At the HSE06 hybrid DFT level, a vacancy of Zn in wurtzite ZnO in P63mc (charge 0, spin 1, about Cs symmetry, nucleus: O with 3 Zn at 1.89 to 1.90 Å, 3.52 Å from the atom with the most spin) shows an oxygen-17 hyperfine interaction tensor eigenvalue closest to zero of 0.50 MHz, a ¹⁷O principal hyperfine coupling constant (middle by magnitude) of -0.72 MHz, a ¹⁷O A-tensor eigenvalue of largest magnitude of -7.79 MHz and a core-polarization contribution to the ¹⁷O isotropic hyperfine coupling constant of 2.61 MHz.
At the ωB97M-V//r2SCAN+rVV10 level, the etch step (*F)2(*O)2(*OH)Zn → the surface without it + ZnF2(g) (ZnF2 leaving; once the site has reacted with 2 HF) on bare a-InGaZnO4 (1.16 nm² cell) (remark: not checked against measurements; one patch of a glass that a learned potential made; other bonds change too; the products lie above the transition state; the saddle covers only part of the step) shows an Ea of 1.20 eV and an Ea,overall (largest rise from any state to a later one, incl. desorption) of 2.99 eV.
At the ωB97X-D3(BJ) level, the [CH3CH2SH···cyclo-(CH2SiH2CH2SiH2)]‡ transition state on the gas-phase pathway to CH3CH2SSiH2CH2SiH2CH3 (singlet path; second reactant: a molecular model of a carbosilane ring of two Si; surface modeled: a low-k organosilicate) shows a bond-forming Si···S distance of 2.49 Å and a Mayer bond order of the forming Si-S bond of 0.61.
At the HSE06 hybrid DFT level, Mn on Si's site in diamond cubic Si in Fd-3m (net spin 4 μB at charge -1 and 5 μB at charge -2) (remark: such barriers missed their lab check, and real ones can be far lower) shows a height of the crossing point above the initial-state minimum in the configuration coordinate diagram, electron capture at q = -1 of 0.01 eV, a ΔEb for e⁻ capture (Marcus), initial charge state -1 of 0.01 eV and an activation barrier for capture of a hole at charge -2, Marcus model of 1.97 eV.
According to rev-vdW-DF2, the band of the bend of OH bonded to two Al and Hf (the 3rd highest in wavenumber of 3 such; one mode per cell) at the reacting site after the step O-H* + O-HfCl3* → (O)2HfCl2* + HCl (earlier: HfCl4 binds at O-H and loses Cl as HCl) on hydroxyl-covered (0001) face of alpha-Al2O3 with 15.3 bridged OH groups/nm² (1.4 nm² cell) (remark: such values missed their lab check in r2SCAN+rVV10; the product may have lower forms) has a vibrational frequency in the harmonic approximation of 740 1/cm.
According to r2SCAN-D4//ωB97X-D3(BJ), the gas-phase dissociative electron attachment e⁻ + CoCl2(NHMe2) → CoCl(NHMe2) + Cl⁻ (remark: not checked against measurements) has a reaction threshold energy from thermochemistry at 0 K of 0.20 eV.
According to PBE0-D3(BJ)/SMD//B3LYP-D4, Ge–Ge bond oxidation in GeH(GeH3)(OH)-GeH3 (a germanium cluster model) by H2O2 in aqueous solution (3 further explicit waters, etchant at 1 mol/L, an alternative to the lowest path found, one-step oxidation) (remark: this method missed its lab check; ωB97M-V's barriers for Ge and SiGe are far above those from measured etch rates) has a free energy of activation ΔG_act (25 °C, max. rise from reactants or any prior minimum) of 137.2 kJ mol⁻¹.
At the optB88-vdW//rev-vdW-DF2 level, the reaction Zn(acac)* → Zn* + acac* on Ru(0001) (acac: acetylacetonate) (remark: this method puts whole depositions too far uphill) shows a surface reaction energy ΔE, each adsorbate in its own cell of -0.37 eV.
At the optB88-vdW//rev-vdW-DF2 level, the reaction SiH4* → SiH3* + H* on Mo(110) precovered with 3.6 Br per nm² (1.12 nm² cell) (remark: the same calculation in rev-vdW-DF2 missed its lab check on clean surfaces' barriers; an adsorbed state may be short-lived; it may split as it lands) shows a forward activation barrier from the adsorbed reactant of 0.05 eV.
At the LAK on r2SCAN geometries level, an O atom (bonded to 1 In and 3 Zn at 1.97 to 2.12 Å) in amorphous InGaZnO_x (In/Ga/Zn molar ratio 5/1/6) (defect-free, quenched sample 1) (remark: such values missed their lab check; a learned potential made the glass) shows an oxygen-17 quadrupolar coupling C_Q of 3.06 MHz.
According to r2SCAN + Kubo-Greenwood on PBEsol geometries, Ti randomly substituted for Si in orthorhombic TiSi2 in Cmcm, orthorhombic (12.1 per 100 lattice sites, or 18% of the Si sites, atoms at rest, averaged over directions) (remark: not checked against measurements; a cell changed shape, which a film might not allow) has a residual electrical resistivity of 197 micro-ohm cm and a concentration-normalised residual resistivity of the defects of 16 μΩ cm per % of sites.
At the binary-encounter-Bethe (BEB) theory on Hartree-Fock orbitals with an ωB97M-V threshold level, gaseous Te(OEt)2 (name: diethoxotellurium) (remark: not checked against measurements) shows a total ionisation cross section σ_ion for 10 eV electrons of 0.565 Å², a total ionisation cross section σ_ion for 12 eV electrons of 1.16 Å², a total ionisation cross section σ_ion for 15 eV electrons of 2.69 Å², a total ionisation cross section σ_ion for 20 eV electrons of 6.35 Å², a total ionisation cross section σ_ion for 30 eV electrons of 12.0 Å² and a total ionisation cross section σ_ion for 50 eV electrons of 16.9 Å².
At the optB88-vdW//r2SCAN+rVV10 level, HfCl4 adsorbed on a full inhibitor layer of methanesulfonic acid (bound by MeSO3H + OH* → CH3SO3* + H2O; 3.4 per nm²), less one molecule per cell, on a-SiO2 with a surface OH coverage of 4.1 per nm² (1.45 nm² cell) (remark: not checked against measurements; one patch of a glass that a learned potential made; the slab has a lower form) shows an adsorption energy for molecular (undissociated) adsorption, negative if favorable of -1.16 eV.
At the RPBE//r2SCAN+rVV10 level, the reaction AlCH3(g) + NH2* → NH(AlH(CH3))* (insertion in a surface bond) at a surface Ga atom on H-precovered GaN(0001), reaction site excepted (H on three top atoms in four, a neighbouring Ga bears H, 1.05 nm² cell) (remark: not checked against measurements; the surface rearranged as it relaxed) shows an energy of adsorption before reaction, with negative values for bound states of -3.01 eV and a reaction energy from separated reactants to product of -2.59 eV.
At the rev-vdW-DF2 level, Cu(111) with adsorbed SiH2I shows an adsorbate net charge from Bader charge analysis of -0.03 e, an adsorption-induced work function change at a coverage of one adsorbate per 0.9 nm² of -0.30 eV and a highest-frequency harmonic mode of the adsorbate of 2093 1/cm.
According to PBEsol ΔSCF on r2SCAN+rVV10 geometries, a C atom (bonded to 3 H and Si; one of 2 alike) of intact adsorbed SiMe2(NMe2)2 on amorphous HfO2 surface at a coverage of 6.7 OH per nm² (coverage 0.84 per nm²) (remark: its lab check passed, but had no case like this; one small patch, and a learned potential made the glass) has an EB(C 1s) (adsorbate-free surface E_vac = 0, calibrated to one experimental line) of 288.64 eV.
According to RPBE on rescaled r2SCAN geometries, an isolated [110] nanowire with a diameter of 0.98 nm, made of cubic RuAl in Pm-3m, cubic (24 atoms per repeat, as Al12Ru12) has a highest atom-resolved magnetic moment of 0.79 μB, a minimum atomic magnetic moment m_min (negative when opposite to the largest moment) of -0.01 μB and a summed site magnetic moments Σm_i per 24-atom cell of 4.72 μB.
According to PBE0-D3(BJ)//ωB97X-D3(BJ), the gas-phase dissociation InH2(tBu) → InH(tBu) + H (remark: not checked against measurements) has a 0 K bond dissociation energy of 2.80 eV.
According to HSE06 + one-dimensional multiphonon theory, the H interstitial in 4H-SiC (net spin 0 μB at charge +1 and 1 μB at charge 0) (remark: one charge is never the lowest (negative U); one vibration describes it poorly; such values missed their lab check badly, and real capture can be far faster) has a direct multiphonon hole capture cross-section at 300 K, charge state 0 of 1.3e-16 cm², a direct multiphonon hole capture cross-section at 150 K, charge state 0 of 1.7e-16 cm², a direct multiphonon hole capture cross-section at 450 K, charge state 0 of 1.1e-16 cm², a direct multiphonon hole capture coefficient at 300 K for the defect in charge state 0 of 1.1e-09 cm³/s and an activation energy of the hole capture cross section near 300 K for charge state 0 of -0.01 eV.
According to optB88-vdW//rev-vdW-DF2, CH2C(CH2)NCH adsorbed on the Si-terminated CoSi2(111) surface (remark: the same calculation in rev-vdW-DF2 missed its lab check) has a ΔEf (vs. CH4(g), NH3(g), H2(g)) of 4.65 eV.
According to RPBE + harmonic transition-state theory on rescaled rev-vdW-DF2 geometries and vibrations, C ingress at the Si-terminated (112) face of WSi2 (tetragonal) (1.2 C atoms/nm², from its most stable site on the surface to that up to 2.15 Å deep) (remark: not checked against measurements; a lower route may have been missed) has a decadic logarithm of the 200 °C rate coefficient in s⁻¹ of -0.1, a decadic logarithm of the 300 °C rate coefficient in s⁻¹ of 2.2 and a decadic logarithm of the 400 °C rate coefficient in s⁻¹ of 3.9.
At the r2SCAN meta-GGA level, an O atom (neighbours In at 2.07 Å (which has 5 O), In at 2.11 Å (5 O), In at 2.18 Å (6 O)) in amorphous InGaZnO_x (In/Ga/Zn molar ratio 2/1/1) (defect-free, quenched sample 1) (remark: not checked against measurements; a learned potential made the glass) shows an initial-state oxygen 1s core-electron binding energy minus its mean value in the film without defects of -0.36 eV.
According to a collision-limit estimate on r2SCAN-D4//PBE0-D3(BJ) with Lindemann falloff, the gas-phase reaction CH3CCH → CH2CCH + H (remark: not checked against measurements) has a log10 of the upper-bound rate coefficient in s⁻¹ (300 °C, 100 Pa N2 buffer gas) of -15.7.
At the B2GP-PLYP-D3(BJ)//ωB97X-D3(BJ) level, the gas-phase dissociative ionization e⁻ + Ir(acac)(CO) → Ir(CO)⁺ + acac + 2 e⁻ (acac: acetylacetonato) (remark: not checked against measurements) shows a reaction threshold energy from thermochemistry at 0 K of 12.46 eV.
At the RPBE//r2SCAN+rVV10 level, the reaction Cu(DME)* + 2 Cl* → Cu vacancy + CuCl2(DME)(g) (DME = 1,2-dimethoxyethane) at a top Cu atom (originally bonded to 4 Cl) on CuCl2(001) (1.67 nm² cell) (remark: not checked against measurements; a lower magnetic state may exist; a state may be metastable; its electronic state is in doubt) shows an E_des of the etch product of 0.06 eV.
According to r2SCAN meta-GGA, zinc blende Al0.75Sc0.25N with Ga on 33.3% of the cation sites (stress-free, one quasi-random Al20Ga16Sc12N48 cell) has an a-axis length of 4.539 Å.
At the RPBE + dilute-defect thermodynamics level, ZrSi in Cmcm (0.2 at.% excess Zr) (remark: the same calculation in r2SCAN missed its lab check on diffusion in compounds) shows a Q_eff (Si vacancy, ∥ c, 300 °C), formation plus migration of 1.01 eV, an Ea = E_f + Em for diffusion along [001] mediated by Zr antisite-vacancy pairs at 300 °C, effective value of 2.41 eV, an effective Ea of diffusion by the divacancy mechanism at 300 °C, c direction, sum of formation and migration energies of 5.54 eV and an effective activation energy of Si interstitial diffusion along the c axis at 300 °C (formation + migration) of 7.99 eV.
According to LAK, interstitial F in a stack of orthorhombic Hf0.5Zr0.5O2 between TiN(111) electrodes with 5.6 more O per nm² (1.6 Å inside the electrode from interface 1, 6.3×10¹³ per cm²) (remark: one site in one model; the defect moves or rebonds away from this site) has a Bader charge of the F atom of -0.88 e.
According to B2GP-PLYP-D3(BJ)//ωB97X-D3(BJ), gaseous Bi(vinyl)2 (name: divinylbismuth) (remark: not checked against measurements) has a vertical IP of 6.89 eV, an adiabatic IE of 6.89 eV, a VEA of 1.11 eV, an adiabatic electron affinity of 1.25 eV and an anion vertical detachment energy of 1.23 eV.
According to B2GP-PLYP-D3(BJ)//ωB97X-D3(BJ), the gas-phase reaction e + GaCl2I → GaCl2 + I⁺ + 2e (remark: not checked against measurements) has a reaction threshold energy from thermochemistry at 0 K of 13.21 eV.
According to ωB97X-D3(BJ), the reactant complex of the gas-phase abstraction Pt(MeCp)(CH3)3 + Cl → Pt(MeCp)(CH2)(CH3)2 + HCl (doublet) has a S_rel (298 K, 1 bar, separated reactants as zero) of -117.1 J/(mol K), a length of the extra platinum-chlorine bond connecting the two reaction partners of 2.39 Å, a Mayer bond order for the additional inter-reactant Pt-Cl bond of 0.68, a net Hirshfeld charge on the first reactant moiety of 0.41 e and an integrated spin density on the atoms of reactant 1 of 1.00.
At the r2SCAN+rVV10//rev-vdW-DF2 level, the reaction Al(dmap)I* → Al(dmap)* + I* on Al/Ni-terminated NiAl(110) (dmap: 1-dimethylamino-2-propoxide) (remark: this method puts whole depositions too far uphill) shows a surface reaction energy ΔE, each adsorbate in its own cell of 0.18 eV.